Sr3UN4 (P2/c) by HSE06 => calculated minimum direct energy gap 2.67 eV, calculated band gap in the presence of spin-orbit coupling 2.39 eV, calculated direct gap Eg,dir with spin-orbit coupling included 2.42 eV
marcasite FeTe2 (Pnnm, #58) by HSE06 => calculated minimum direct energy gap 1.47 eV, calculated band gap in the presence of spin-orbit coupling 1.09 eV, calculated direct gap Eg,dir with spin-orbit coupling included 1.46 eV [expt.: band gap = 0.92 eV (thermal gap)]
FrGdW2O8 (C2/c, #15) by HSE06 => calculated minimum direct energy gap 4.91 eV, calculated band gap in the presence of spin-orbit coupling 4.80 eV
TlF4 (C2/m, #12) by r²SCAN+rVV10 => calculated minimum direct energy gap 3.02 eV, calculated band gap in the presence of spin-orbit coupling 2.99 eV